## Al5Y [P4/mmm]
optB88-vdW results
remark: doubtful
density of electronic states g(E) within roughly 0.2 eV on either side of the Fermi level: 0.472 states/eV per atom

## LiBaP [P6<sub>3</sub>/mmc, no. 194]
SOGGA11-X results
calculated direct gap E<sub>g</sub>,dir: 3.234 eV

## La<sub>2</sub>Au [Pnnm, no. 58], at the lattice parameters of La<sub>2</sub>Ir
r²SCAN results
average distance from each atom to its closest neighbor: 2.956 Å
average nearest-neighbor distance at the 6-coordinate Au site: 2.990 Å

## Na3LiSr2Se4 [Cm]
PBEsol results
formation energy from the elements: -1.5 eV per atom